Sr2MgPBi (P4/mmm, tetragonal) by r2SCAN meta-GGA → ΔEf -0.92 eV per atom